Simulation summary

Within DD-PBE0 on HSE06 geometries, interstitial nitrogen (N_{i}) in zincite (zinc monoxide) (charge +2, spin 1/2, about Cs symmetry, nucleus: O with 4 Zn at 1.93 to 1.97 Å, 2.71 Å from the atom with the most spin, mean of 2 alike) (remark: this charge is never the stable one) is found to have an isotropic hyperfine parameter a for ¹⁷O of -2.36 MHz, a ¹⁷O anisotropic hfi parameter (A∥ − a)/2 of -1.45 MHz and a spin-up minus spin-down electron count in the atom's Voronoi cell of 0.007 electrons.

An aluminum interstitial (Al_{i}) in alpha-aluminum(III) oxide (charge -2, spin 1/2, about C3 symmetry, nucleus: O with 4 Al at 1.85 to 1.94 Å, 1.89 Å from the atom with the most spin, mean of 3 alike) was studied in DD-PBE0 on HSE06 geometries (remark: the state is in doubt), where its isotropic hyperfine parameter a for ¹⁷O equals -49.3 MHz, its ¹⁷O anisotropic hfi parameter (A∥ − a)/2 equals -7.31 MHz, its ¹⁷O NQCC equals -2.37 MHz and its spin-up minus spin-down electron count in the atom's Voronoi cell equals 0.054 electrons.

Within PBEsol on HSE06 geometries, Ga on Si's site next to P on Si's site in α-quartz SiO2 [P3221] (charge -1, spin 1/2, about C1 symmetry, nucleus: O with 1 Si at 1.61 Å and 1 P at 1.69 Å, 1.69 Å from the atom with the most spin) (remark: this charge is never the stable one) is found to have an isotropic hyperfine parameter a for ¹⁷O of -144 MHz, a ¹⁷O anisotropic hfi parameter (A∥ − a)/2 of -26.5 MHz, a ¹⁷O NQCC of -5.72 MHz and a spin-up minus spin-down electron count in the atom's Voronoi cell of 0.173 electrons.

Within DD-PBE0 on HSE06 geometries, an aluminum atom occupying a hafnium lattice site (AlHf) in monoclinic hafnium(IV) oxide [#14] (charge 0, spin 1/2, about C1 symmetry, nucleus: O with 1 Al at 1.85 Å and 2 Hf at 2.03 to 2.13 Å, 2.65 Å from the atom with the most spin) (remark: a lower, rearranged state exists) is found to have an isotropic hyperfine parameter a for ¹⁷O of -6.91 MHz, a ¹⁷O anisotropic hfi parameter (A∥ − a)/2 of -6.70 MHz, a ¹⁷O NQCC of -1.07 MHz and a spin-up minus spin-down electron count in the atom's Voronoi cell of 0.037 electrons.

Interstitial carbon (C_{i}) in monoclinic zirconium(IV) oxide (charge +3, spin 1/2, about C1 symmetry, nucleus: O with 1 C at 1.35 Å and 3 Zr at 2.25 to 2.43 Å, 1.35 Å from the atom with the most spin) was studied in PBEsol on HSE06 geometries (remark: this charge is never the stable one), where its isotropic hyperfine parameter a for ¹⁷O equals -19.6 MHz, its ¹⁷O anisotropic hfi parameter (A∥ − a)/2 equals -15.8 MHz, its ¹⁷O NQCC equals -7.15 MHz and its spin-up minus spin-down electron count in the atom's Voronoi cell equals 0.096 electrons.